First-principles data

Within r2SCAN+rVV10, NdAuSb2 in P4/nmm is found to have a mass density of 9.66 g/cm3, a ΔE vs. competing phases of 35 meV per atom and a N(EF) of 0.30 per eV per atom. Within r²SCAN, Zn7FeTa16N32 in P1 is found to have a mass density of 9.59 g/cm3, a ΔE vs. competing phases of 35 meV per atom and a cohesive energy of 6.26 eV atom⁻¹. Within r²SCAN, scheelite-type hafnium germanate is found to have a mass density of 8.45 g/cm3, a ΔE vs. competing phases of -14 meV per atom and a cohesive energy of 6.42 eV atom⁻¹. AlRu2O6 in P321 was studied in r²SCAN, where its mass density equals 6.11 g/cm3, its ΔE vs. competing phases equals 23 meV per atom, its cohesive energy equals 5.39 eV atom⁻¹ and its N(EF) equals 0.17 per eV per atom. ScNiSi in Pnma was studied in r²SCAN, where its mass density equals 4.95 g/cm3, its ΔE vs. competing phases equals -46 meV per atom, its cohesive energy equals 5.35 eV atom⁻¹ and its N(EF) equals 0.43 per eV per atom. Fe2Ni5Al in I4/mmm was studied in r²SCAN, where its mass density equals 8.11 g/cm3, its ΔE vs. competing phases equals 23 meV per atom, its cohesive energy equals 4.75 eV atom⁻¹ and its N(EF) equals 0.60 per eV per atom. Within r²SCAN, Sc2NbNi9 in P6_3/mmc is found to have a mass density of 8.05 g/cm3, a ΔE vs. competing phases of -1 meV per atom, a cohesive energy of 5.06 eV atom⁻¹ and a N(EF) of 0.51 per eV per atom. AuGa in P2_1/m was studied in r²SCAN, where its mass density equals 12.47 g/cm3, its ΔE vs. competing phases equals 18 meV per atom, its cohesive energy equals 3.33 eV atom⁻¹ and its N(EF) equals 0.24 per eV per atom. CuZn2AlSe4 in I-4 was studied in r²SCAN, where its mass density equals 5.04 g/cm3, its ΔE vs. competing phases equals 2 meV per atom and its cohesive energy equals 3.37 eV atom⁻¹. KZnAsO4 in I-4 was studied in r2SCAN+rVV10, where its mass density equals 3.44 g/cm3, its ΔE vs. competing phases equals 57 meV per atom and its cohesive energy equals 4.15 eV atom⁻¹. Within r²SCAN, MgFeIr in Imma is found to have a mass density of 9.80 g/cm3, a ΔE vs. competing phases of 49 meV per atom, a cohesive energy of 4.74 eV atom⁻¹ and a N(EF) of 0.55 per eV per atom. Within r²SCAN, Hf2Rh in I4/mmm is found to have a mass density of 13.76 g/cm3, a ΔE vs. competing phases of -9 meV per atom, a cohesive energy of 6.75 eV atom⁻¹ and a N(EF) of 0.68 per eV per atom. Within r2SCAN+rVV10, Nb3SI4Cl3 in P3m1 is found to have a mass density of 5.03 g/cm3, a ΔE vs. competing phases of 1 meV per atom and a cohesive energy of 4.17 eV atom⁻¹. Al2Te3 in Cc was studied in r²SCAN, where its mass density equals 4.46 g/cm3, its ΔE vs. competing phases equals 11 meV per atom and its cohesive energy equals 3.35 eV atom⁻¹. As measured, Al2Te3 (hexagonal, P63mc) has a density of 4.5 g/cm³. As measured, Al2Te3 (phase not stated) has a cohesive energy of 3.36 eV per atom (heats of formation). MgHgO2 in R-3m was studied in r²SCAN, where its mass density equals 8.04 g/cm3, its ΔE vs. competing phases equals -1 meV per atom and its cohesive energy equals 3.65 eV atom⁻¹. TmHg in Pm-3m was studied in r²SCAN, where its mass density equals 12.74 g/cm3, its ΔE vs. competing phases equals -85 meV per atom and its N(EF) equals 0.57 per eV per atom. Within r²SCAN, CaNi5 in P6/mmm is found to have a mass density of 6.92 g/cm3, a ΔE vs. competing phases of 1 meV per atom, a cohesive energy of 4.29 eV atom⁻¹ and a N(EF) of 0.86 per eV per atom. As measured, CaNi5 (P6/mmm) has a density of 6.61 g/cm³ (CaCu5 type, calculated from lattice parameters). hexagonal dirubidium hexafluoromanganate was studied in r2SCAN+U, where its mass density equals 3.89 g/cm3 and its ΔE vs. competing phases equals -62 meV per atom. When Rb2MnF6 (P63mc) is measured, the density is 3.98 g/cm³ (hexagonal, K2MnF6 type, X-ray density). Pr3ErO6 in R-3 was studied in r²SCAN, where its mass density equals 6.76 g/cm3 and its ΔE vs. competing phases equals -6 meV per atom. Within r²SCAN, CuBC4N4 in P-43m is found to have a mass density of 1.90 g/cm3, a ΔE vs. competing phases of 492 meV per atom and a cohesive energy of 5.76 eV atom⁻¹. In experiments on CuBC4N4 (P-43m), the density is 1.94 g/cm³ (experimental density, not X-ray). Within r²SCAN, Ba3SrNb2O9 in P-3m1 is found to have a mass density of 5.86 g/cm3, a ΔE vs. competing phases of 8 meV per atom and a cohesive energy of 6.27 eV atom⁻¹. Within r²SCAN, Ca2Ni2Cu in Immm is found to have a mass density of 4.78 g/cm3, a ΔE vs. competing phases of 12 meV per atom, a cohesive energy of 3.57 eV atom⁻¹ and a N(EF) of 0.45 per eV per atom. ThTaN3 in Pnma was studied in r2SCAN+rVV10, where its mass density equals 11.61 g/cm3, its ΔE vs. competing phases equals -197 meV per atom and its cohesive energy equals 7.60 eV atom⁻¹. Within r²SCAN, TiTaC2 in R-3m is found to have a mass density of 9.86 g/cm3, a ΔE vs. competing phases of 10 meV per atom, a cohesive energy of 7.86 eV atom⁻¹ and a N(EF) of 0.28 per eV per atom.